First-principles data

Q: What does PET-OMat-S (machine-learned potential) give for MgAuPtAl intermetallic (space group F4̄3m)?
A: The modulus of rigidity (Hill average) is 35.23 GPa, the E_VRH is 96.51 GPa, the C11 is 147.4 GPa, the C12 is 111.7 GPa, the C44 is 55.39 GPa and the Poisson's ratio (Voigt–Reuss–Hill average) is 0.370.

Q: What does PBEsol give for Ca₅MgSe₆ (calcium magnesium selenide) (space group Cm)?
A: The modulus of rigidity (Hill average) is 5.38 GPa, the E_VRH is 15.39 GPa, the ω_max(Γ) of the simulation cell is 256.3 cm^-1, the alloy formation enthalpy from the F4̄3m parent compounds MgSe and CaSe is 11.39 meV/atom, the Poisson's ratio (Voigt–Reuss–Hill average) is 0.429 and the speed of sound (longitudinal, polycrystalline) is 3.846 km s⁻¹.

Q: What does MACE-MPA-0 (machine-learned potential) give for NaRhGa (space group P4/nmm)?
A: The modulus of rigidity (Hill average) is 15.92 GPa, the E_VRH is 41.69 GPa, the C11 is 74.02 GPa, the C12 is 18.73 GPa, the C13 is 22.81 GPa and the C33 is 54.00 GPa.

Q: What does PET-OMAD-S (machine-learned potential) give for V₂MoRu intermetallic (space group P4/mmm)?
A: The modulus of rigidity (Hill average) is 104.2 GPa, the E_VRH is 272.9 GPa, the C11 is 375.8 GPa, the C12 is 187.4 GPa, the C13 is 153.1 GPa and the C33 is 404.3 GPa.

Q: What does PET-MAD-S 1.6 (machine-learned potential) give for InGaB3As5 (space group Cm)?
A: The modulus of rigidity (Hill average) is 66.03 GPa, the E_VRH is 161.0 GPa, the ω_max(Γ) of the simulation cell is 602.2 cm^-1, the alloy formation enthalpy from the Imm2 parent compounds InGa₄As₅ and InB₄As₅ is 66.39 meV/atom, the Poisson's ratio (Voigt–Reuss–Hill average) is 0.219 and the HV (empirical estimate) is 9.971 GPa.

Task: estimate the PBEsol result for AgSnSb (space group F-43m).
Answer: modulus of rigidity (Hill average) 14.38 GPa, E_VRH 40.30 GPa, C11 99.57 GPa, C12 52.23 GPa, C44 10.18 GPa and Poisson's ratio (Voigt–Reuss–Hill average) 0.401

Task: estimate the PET-MAD-S 1.6 (machine-learned potential) result for KRb₂Cu₃AsP (space group R3m).
Answer: modulus of rigidity (Hill average) 12.56 GPa, E_VRH 33.04 GPa, ω_max(Γ) of the simulation cell 375.9 cm^-1, alloy formation enthalpy from the R3̄m parent compounds KRb₂Cu₃P₂ and KRb₂Cu₃As₂ -1.242 meV/atom, Poisson's ratio (Voigt–Reuss–Hill average) 0.315 and speed of sound (longitudinal, polycrystalline) 3.407 km s⁻¹

Q: What does PET-OMat-S (machine-learned potential) give for Ca3Cd6BiSb2 (space group C2/m)?
A: The modulus of rigidity (Hill average) is 17.06 GPa, the E_VRH is 44.73 GPa, the Poisson's ratio (Voigt–Reuss–Hill average) is 0.311, the speed of sound (longitudinal, polycrystalline) is 3.074 km s⁻¹, the polycrystalline shear wave velocity is 1.611 km s⁻¹ and the Debye temperature derived from elastic moduli is 180.5 K.

Task: estimate the PET-OMat-S (machine-learned potential) result for SrVAsO₆ (space group P312).
Answer: modulus of rigidity (Hill average) 53.78 GPa, E_VRH 138.0 GPa, C11 230.4 GPa, C12 104.7 GPa, C13 50.38 GPa and C33 136.1 GPa

Task: estimate the PET-OMAD-S (machine-learned potential) result for WB₄ (tungsten boride) (space group P6₃/mmc).
Answer: modulus of rigidity (Hill average) 179.8 GPa, E_VRH 441.5 GPa, C11 453.6 GPa, C12 113.5 GPa, C13 139.0 GPa and C33 843.5 GPa

Task: estimate the PET-OMat-S (machine-learned potential) result for La2FeNiO6 (space group R-3).
Answer: modulus of rigidity (Hill average) 66.65 GPa, E_VRH 173.6 GPa, C11 240.2 GPa, C12 113.1 GPa, C13 91.76 GPa and C33 247.2 GPa

Q: What does PET-OMat-S (machine-learned potential) give for TiCoNiAl (space group Pmmm)?
A: The modulus of rigidity (Hill average) is 58.43 GPa, the E_VRH is 155.7 GPa, the Poisson's ratio (Voigt–Reuss–Hill average) is 0.332, the speed of sound (longitudinal, polycrystalline) is 6.065 km s⁻¹, the polycrystalline shear wave velocity is 3.040 km s⁻¹ and the Debye temperature derived from elastic moduli is 435.9 K.

Task: estimate the MACE-MPA-0 (machine-learned potential) result for Ca₂RhAl₃ intermetallic (space group R3̄m).
Answer: modulus of rigidity (Hill average) 44.37 GPa, E_VRH 110.6 GPa, C11 129.7 GPa, C12 42.36 GPa, C13 45.60 GPa and C33 128.9 GPa

Q: What does PET-OMat-S (machine-learned potential) give for MgCd4Te5 (space group I-4)?
A: The modulus of rigidity (Hill average) is 12.52 GPa, the E_VRH is 33.53 GPa, the C11 is 48.27 GPa, the C12 is 26.21 GPa, the C13 is 29.80 GPa and the C33 is 44.55 GPa.

Q: What does PBEsol give for ilmenite-type CaPbO₃?
A: The modulus of rigidity (Hill average) is 45.95 GPa, the E_VRH is 121.4 GPa, the C11 is 200.5 GPa, the C12 is 108.8 GPa and the C13 is 71.41 GPa.

Task: estimate the Stillinger-Weber (force field) result for HgZn2SSe2 (space group P3m1).
Answer: modulus of rigidity (Hill average) 26.58 GPa, E_VRH 70.54 GPa, C11 99.82 GPa, C12 48.60 GPa, C13 48.99 GPa and C33 119.9 GPa

Q: What does PET-OMat-S (machine-learned potential) give for CrTi₂SiC₄ (space group P3m1)?
A: The modulus of rigidity (Hill average) is 65.29 GPa, the E_VRH is 173.6 GPa, the C11 is 291.2 GPa, the C12 is 132.6 GPa, the C13 is 124.1 GPa and the C33 is 206.2 GPa.

Q: What does Stillinger-Weber (force field) give for Cd₅S₂SeTe₂ (space group I4̄m2)?
A: The modulus of rigidity (Hill average) is 26.93 GPa, the E_VRH is 68.44 GPa, the C11 is 82.26 GPa, the C12 is 27.18 GPa, the C13 is 36.83 GPa and the C33 is 82.34 GPa.

Q: What does PET-OMAD-S (machine-learned potential) give for zinc-blende Si₀.₅Ge₀.₅?
A: The modulus of rigidity (Hill average) is 46.46 GPa, the E_VRH is 116.0 GPa, the C11 is 121.0 GPa, the C12 is 54.41 GPa, the C44 is 58.06 GPa and the Poisson's ratio (Voigt–Reuss–Hill average) is 0.248.

Task: estimate the PET-OMat-S (machine-learned potential) result for CaSrGe (calcium strontium germanide) (space group F4̄3m).
Answer: modulus of rigidity (Hill average) 18.76 GPa, E_VRH 46.88 GPa, C11 70.43 GPa, C12 11.65 GPa, C44 13.77 GPa and Poisson's ratio (Voigt–Reuss–Hill average) 0.250

Q: What does LDA give for In₂Ga₂S₃Te (space group P3m1)?
A: The modulus of rigidity (Hill average) is 18.12 GPa, the E_VRH is 46.00 GPa, the C11 is 87.93 GPa, the C12 is 25.94 GPa and the C13 is 14.19 GPa.

Task: estimate the SevenNet-0 (machine-learned potential) result for Li₅BiF₈ (lithium bismuth fluoride) (space group C2/m).
Answer: modulus of rigidity (Hill average) 18.16 GPa, E_VRH 47.36 GPa, Poisson's ratio (Voigt–Reuss–Hill average) 0.304, speed of sound (longitudinal, polycrystalline) 4.061 km s⁻¹, polycrystalline shear wave velocity 2.155 km s⁻¹ and Debye temperature derived from elastic moduli 313.1 K

Q: What does PBEsol give for VFe₄AlSi₂ (vanadium iron aluminum silicide) (space group R3̄m)?
A: The modulus of rigidity (Hill average) is 159.0 GPa, the E_VRH is 395.4 GPa, the C11 is 471.9 GPa, the C12 is 149.2 GPa and the C13 is 152.1 GPa.

Q: What does SevenNet-0+D3(BJ) (machine-learned potential) give for SrZnB2O5 (space group C2)?
A: The modulus of rigidity (Hill average) is 28.29 GPa, the E_VRH is 73.41 GPa, the Poisson's ratio (Voigt–Reuss–Hill average) is 0.297, the speed of sound (longitudinal, polycrystalline) is 4.987 km s⁻¹, the polycrystalline shear wave velocity is 2.678 km s⁻¹ and the Debye temperature derived from elastic moduli is 389.9 K.

Q: What does PBEsol give for Ag₂GeSeTe₂ (space group Cmc2₁)?
A: The modulus of rigidity (Hill average) is 13.64 GPa, the E_VRH is 37.48 GPa, the Poisson's ratio (Voigt–Reuss–Hill average) is 0.374, the speed of sound (longitudinal, polycrystalline) is 3.347 km s⁻¹, the polycrystalline shear wave velocity is 1.499 km s⁻¹ and the Debye temperature derived from elastic moduli is 165.0 K.

Task: estimate the PET-MAD-S 1.6 (machine-learned potential) result for Cu2GeS3 (space group P31m).
Answer: modulus of rigidity (Hill average) 26.47 GPa, E_VRH 70.86 GPa, relative energy vs. the Cmc21 polymorph 94.24 meV/atom, Poisson's ratio (Voigt–Reuss–Hill average) 0.339, speed of sound (longitudinal, polycrystalline) 4.945 km s⁻¹ and polycrystalline shear wave velocity 2.443 km s⁻¹
Experimentally, Cu2GeS3 (high-temperature cubic, F-43m) has a longitudinal speed of sound of 5.66 km/s (polycrystal, ultrasonic).

Task: estimate the r²SCAN result for AgHg₂InTe₄ (silver mercury indium telluride) (space group I4̄2m).
Answer: modulus of rigidity (Hill average) 14.02 GPa, E_VRH 37.75 GPa, C11 51.96 GPa, C12 35.39 GPa, C13 35.68 GPa and C33 51.58 GPa

Q: What does PBEsol give for InAlB₂P₄ (space group Pmm2)?
A: The modulus of rigidity (Hill average) is 64.41 GPa, the E_VRH is 161.2 GPa, the Poisson's ratio (Voigt–Reuss–Hill average) is 0.251, the HV (empirical estimate) is 9.726 GPa and the speed of sound (longitudinal, polycrystalline) is 7.343 km s⁻¹.

Q: What does PET-OMat-S (machine-learned potential) give for HgZnS2 (space group Pmc21)?
A: The modulus of rigidity (Hill average) is 21.98 GPa, the E_VRH is 58.53 GPa, the Poisson's ratio (Voigt–Reuss–Hill average) is 0.332, the speed of sound (longitudinal, polycrystalline) is 3.855 km s⁻¹, the polycrystalline shear wave velocity is 1.935 km s⁻¹ and the Debye temperature derived from elastic moduli is 226.1 K.

Task: estimate the SevenNet-l3i5+D3(BJ) (machine-learned potential) result for ordered Sc₀.₈₇₅Ga₀.₁₂₅N (space group I4/mmm).
Answer: modulus of rigidity (Hill average) 138.7 GPa, E_VRH 341.2 GPa, C11 391.7 GPa, C12 115.9 GPa, C13 123.2 GPa and C33 386.7 GPa

Q: What does r²SCAN give for InAlPAs (space group Pmm2)?
A: The modulus of rigidity (Hill average) is 38.93 GPa, the E_VRH is 99.14 GPa, the Poisson's ratio (Voigt–Reuss–Hill average) is 0.273, the HV (empirical estimate) is 5.879 GPa and the speed of sound (longitudinal, polycrystalline) is 5.413 km s⁻¹.

Q: What does SevenNet-l3i5 (machine-learned potential) give for SrCaYAgSe₄ (space group P2/m)?
A: The modulus of rigidity (Hill average) is 21.16 GPa, the E_VRH is 55.73 GPa, the ω_max(Γ) of the simulation cell is 206.6 cm^-1, the alloy formation enthalpy from the P2/m parent compounds Ca₂YAgSe₄ and Sr₂YAgSe₄ is -8.250 meV/atom, the Poisson's ratio (Voigt–Reuss–Hill average) is 0.317 and the speed of sound (longitudinal, polycrystalline) is 3.984 km s⁻¹.